formula & case & method & remark & result \\
\hline
BaF2(111) & ligand transfer F* + AlCl(CH3)2 → CH3* + AlFCl(CH3), which hands CH3 to a top Ba atom (originally bonded to 7 F), 1.48 nm² cell & transition-state theory on r2SCAN+rVV10 & this method missed its lab check on barriers; a higher saddle may lie on the way; a lower path may exist; the products lie above the transition state & log10 of the rate constant of crossing the barrier in s⁻¹ (from the adsorbed state, 150 °C) -19.2; log10 of the rate constant of crossing the barrier in s⁻¹ (from the adsorbed state, 250 °C) -13.0; log10 of the rate constant of crossing the barrier in s⁻¹ (from the adsorbed state, 350 °C) -8.8 \\
bare Rh(111) & N atom (in C2H6N; bonded to 2 C, and to 2 Rh of the surface) of the adsorbed product of the step SiMe3(NMe2) → SiMe3* + NMe2*, coverage 1.01 per nm² & RPBE ΔSCF on r2SCAN+rVV10 geometries & not checked against measurements; the product may have lower forms & core-level N 1s binding-energy shift (relative to N bonded to 2 C and Si in gaseous SiMe3(NMe2), after adding the adsorbate-free surface's work function) -0.27 eV \\
β-Si₃N₄(0001) surface terminated with 6.0 NH₂ and 6.0 NH per nm² & band of the symmetric N-H stretch of NH2 bonded to Hf (one mode per cell) at the reacting site before the step N-Hf(NH2)(NMe2)2* + NH3 → N-Hf(NH2)2(NMe2)* + HNMe2 (earlier: Hf(NMe2)4 binds at N-H and loses NMe2 as HNMe2, then NH3 replaces the grafted group's NMe2 with NH2, releasing HNMe2), simulation cell of 1.5 nm² & DFT (PBEsol) & not checked against measurements & infrared intensity (per cell, field normal to the surface) 2.0 km/mol \\
bare TiC(100) & ordered monolayer of the carboxylic acid C7H6O2 (R-COOH → RCOO* + ½ H2, R = phenyl), 4.29 molecules per nm², 2 per cell & rev-vdW-DF2 & this kind of calculation missed its lab check; such changes were mostly too negative & change in work function on coating -0.79 eV \\